Computed values

monoclinic Ta3TiCu6Ga2 (space group Cm, monoclinic) | DFT (r2SCAN) | energy of formation 0.02 eV/atom
TiSi2-type TiGe2 | DFT (r2SCAN) | energy of formation -0.40 eV/atom
monoclinic Y3LuW4N12 (space group C2, monoclinic) | SevenNet-l3i5 (machine-learned potential) | energy of formation -1.05 eV/atom
cubic RhCo3 (space group Pm-3m, cubic) | BLYP (remark: doubtful: it includes the strain energy of another functional's geometry) | energy of formation 0.11 eV/atom